crystal	space group	method	density of states within about 0.4 eV of the Fermi level [states/eV per atom]
tetragonal MgHfPt14	P4/mmm	r2SCAN+D3(BJ)-ATM	1.015